When the reaction [C2H3O2]* + CoCp2 → C5H5* + [C2H3O2]Co(C5H5) (CoCp2 = bis(cyclopentadienyl)cobalt) at a full inhibitor layer of acetic acid (bound by AcOH + OH* → C2H3O2* + H2O; 0.7 per nm²) on methylated a-SiO2 representing SiOCH, with surface densities of 2.8 nm⁻² for Si-CH3 and 1.4 nm⁻² for OH (slab cell with a surface area of 1.45 nm²) is calculated with r2SCAN+rVV10 (remark: not checked against measurements; a higher saddle may lie on the way; from a constrained structure, not a true saddle; its electronic state is in doubt; one patch of a glass that a learned potential made; the slab may have a lower form), the ETS relative to the separated reactants is 1.94 eV and the transition-state energy relative to the adsorbed state is 2.53 eV. We ran r2SCAN+rVV10 on the reaction C2H5O* + H2 → EtOH + H* at a full inhibitor layer of ethanol (bound by EtOH → C2H5O* + ½ H2; 5.7 per nm²) on Ru(0001) (clean surface) (slab cell with a surface area of 1.57 nm²) (remark: this method missed its lab check on layers' densities and losses; a barrierless path may exist; a higher saddle may lie on the way) and found that its ETS relative to the separated reactants is -0.02 eV and its highest barrier measured from an on-path minimum is 1.16 eV. When the reaction N-H* + MoO2Cl2 → N-MoO2Cl* + HCl at a full inhibitor layer of trichloro(propyl)silane (bound by Si(nPr)Cl3 + H* → SiC3H7Cl2* + HCl; 2.6 per nm²) on amorphous Si3N4 surface with 4.3 NH2 nm⁻² and 4.3 NH nm⁻² (slab cell with a surface area of 1.16 nm²) is calculated with HSE06-D3(BJ)//r2SCAN+rVV10 (remark: not checked against measurements; from a constrained structure, not a true saddle; its edge-sharing tetrahedra may be unusually reactive; one patch of a glass that a learned potential made; the products lie above the transition state; the slab has a lower form), the ETS relative to the separated reactants is 0.13 eV.